| Crystal | Space group | Case | Theory | Heat of solution of cobalt on the gold sublattice [eV] | Solution energy of Co on the Au site at saturation [eV] | Relaxation volume of Co on the Au site [Å3] |
|---|---|---|---|---|---|---|
| Ta5Au | Cmmm | dilute Co solute | PBEsol | -0.26 | 0.53 | -5.8 |